Calculated properties

MoPd3Si5 in P3m1
functional: PET-OMat-S (machine-learned potential)
bulk modulus K: 129 GPa

Nb8Cd in I4/mmm
functional: PBEsol
bulk modulus K: 172 GPa

Li3LaAg4 in R-3m
functional: PET-OMAD-S (machine-learned potential)
bulk modulus K: 42 GPa

Li2AlBSe4 in I-4
functional: r2SCAN
bulk modulus K: 48 GPa

Co8RuIr in P3m1
functional: SevenNet-0 (machine-learned potential)
bulk modulus K: 228 GPa

Ni3Pd3Ga2 in Pmmm
functional: PBEsol
bulk modulus K: 194 GPa

Lu2ZnNi2 in Immm
functional: r2SCAN
bulk modulus K: 105 GPa

antiperovskite tetramanganese nitride
functional: HSE06
bulk modulus K: 116 GPa

Y2PtPd3 in R-3m
functional: PBEsol
bulk modulus K: 149 GPa

Cu3ClI2 in Imm2
functional: r2SCAN
bulk modulus K: 46 GPa

Ti5CoSi2 in P-4m2
functional: PET-OMat-S (machine-learned potential)
bulk modulus K: 136 GPa

Mg2CdAs2O8 in P-1
functional: PET-OMat-S (machine-learned potential)
bulk modulus K: 68 GPa